Computed values

rutile GeO2, Fe atom occupying a Ge lattice site (Fe(Ge)), spin state with total moment 3 μB for defect charge +1 and 2 μB for defect charge 0; HSE06 hybrid DFT (remark: such values missed their lab check); luminescence band width at 0 K for capture of an electron by the defect with charge +1: 0.51 eV